{"formula": "Sr2Al2O5", "sg": "No. 2", "xc": "r²SCAN", "calculated electronic band gap [eV]": 4.4}
{"formula": "La3InO6", "sg": "No. 14", "xc": "HSE", "calculated electronic band gap [eV]": 5.5}
{"formula": "MnMoO(PO4)", "sg": "C2/c", "xc": "HSE", "calculated electronic band gap [eV]": 2.6}
{"formula": "ZrSnO4", "sg": "No. 65", "xc": "r²SCAN", "calculated electronic band gap [eV]": 2.8}
{"formula": "ordered Hg0.5Cd0.5O", "sg": "No. 58", "xc": "HSE", "calculated electronic band gap [eV]": 2.4}
{"formula": "CuFeSc2O5", "sg": "No. 187", "xc": "r2SCAN+U", "calculated electronic band gap [eV]": 1.4}
{"formula": "Zr3Cu5", "sg": "No. 5", "case": "spin-unpolarized", "xc": "r²SCAN", "calculated electronic band gap [eV]": 0.0}
{"formula": "Mn3MoN4", "sg": "No. 217", "xc": "r²SCAN", "calculated electronic band gap [eV]": 0.0}
{"formula": "Ga2TiO2", "sg": "P2/c", "xc": "r²SCAN", "calculated electronic band gap [eV]": 0.0}
{"formula": "aluminum triazide", "sg": "No. 166", "xc": "HSE", "calculated electronic band gap [eV]": 4.3}
{"formula": "Na2GaNb2N5", "sg": "No. 156", "xc": "HSE", "calculated electronic band gap [eV]": 1.3}
{"formula": "La2Pa2O7", "sg": "No. 227", "xc": "HSE", "calculated electronic band gap [eV]": 1.0}